{"formula": "Si", "sg": "Fd-3m", "case": "Te on Si's site at the 30° Shockley partial, Burgers vector 1/6⟨112⟩, line along ⟨110⟩, glide plane (111), core structure: glide set, with its core atoms paired along the line, one defect per 15.4 Å of line", "xc": "r2SCAN", "remark": "this method missed its lab check", "Eb to the dislocation (Eb > 0 attractive), EF at midgap, q_core = +1, q_bulk = +2 [eV]": 0.55, "defect–dislocation binding energy for q = +2, positive for attraction [eV]": 0.31, "defect–dislocation binding energy for q = +1, positive for attraction [eV]": 0.59, "defect–dislocation binding energy for q = 0, positive for attraction [eV]": 0.86}